Calculated properties

We ran GGA-PBEsol on Ag₃GaSr in I4mm, #107 and found that its lowest optical phonon frequency at Γ (imaginary shown as negative) is 11.96 cm⁻¹.

We ran optB88-vdW on CdI2-type S₂Si (uniaxial strain ∥ [11-20]: +1%) and found that its lowest optical phonon frequency at Γ (imaginary shown as negative) is 223.4 cm⁻¹.

When FrRbAg2Te2 in P-3m1 (at 3 GPa) is calculated with PET-MAD-S 1.6+D3(BJ) (machine-learned potential), the lowest optical phonon frequency at Γ (imaginary shown as negative) is 38.87 cm⁻¹.

When InPd₇ in I4/mmm, #139 (+3% axial strain along [100] at fixed cross-section) is calculated with GFN1-xTB (tight binding), the lowest optical phonon frequency at Γ (imaginary shown as negative) is 66.83 cm⁻¹.

When PdY₃Zn₂ in P-3m1, #164 is calculated with HSE, the lowest optical phonon frequency at Γ (imaginary shown as negative) is 55.47 cm⁻¹.

When MgCd4O5 in I-4 (-1.5% uniaxial strain along [001]) is calculated with GGA-PBEsol, the lowest optical phonon frequency at Γ (imaginary shown as negative) is 77.35 cm⁻¹.

We ran GGA-PBEsol on Ta5Cr in C2/m (-1% uniaxial strain along [001]) and found that its lowest optical phonon frequency at Γ (imaginary shown as negative) is 102.6 cm⁻¹.

When Mo₂S₈TaW in P3m1, #156 ((0001) biaxial strain, ε = +0.5%) is calculated with r²SCAN+D3(BJ), the lowest optical phonon frequency at Γ (imaginary shown as negative) is 18.05 cm⁻¹.

When BaCl₆Na₂Sn in R3, #146 is calculated with GGA-PBEsol, the lowest optical phonon frequency at Γ (imaginary shown as negative) is 59.28 cm⁻¹, the average high-frequency dielectric constant is 3.190, the directionally averaged long-wavelength refractive index is 1.786 and the optical birefringence (extraordinary minus ordinary) is -0.021.

When Mg3Zn4O7 in R3m is calculated with rigid-ion Morse (force field), the lowest optical phonon frequency at Γ (imaginary shown as negative) is 41.76 cm⁻¹.

When ordered ScAl₀.₂₅Ga₀.₇₅ in Cm, #8 (pressure: 20 GPa) is calculated with r²SCAN, the lowest optical phonon frequency at Γ (imaginary shown as negative) is -45.75 cm⁻¹.

When Cu₂PtZr in P4/mmm, #123 is calculated with BLYP, the lowest optical phonon frequency at Γ (imaginary shown as negative) is 40.80 cm⁻¹.

When GeIrLa in P-6m2, #187 is calculated with PET-OMat-S (machine-learned potential), the lowest optical phonon frequency at Γ (imaginary shown as negative) is 36.58 cm⁻¹.

When Bi₂Sb₂TiZr₃ in P3m1, #156 is calculated with GGA-PBEsol, the lowest optical phonon frequency at Γ (imaginary shown as negative) is 69.52 cm⁻¹.

When GeSb2Te4 in R3m (+1.5% shear strain between [1-100] and [0001]) is calculated with rVV10, the lowest optical phonon frequency at Γ (imaginary shown as negative) is 31.22 cm⁻¹.

We ran r²SCAN on L21 InMnPd₂ (pressure: 2.5 GPa) and found that its lowest optical phonon frequency at Γ (imaginary shown as negative) is 119.8 cm⁻¹.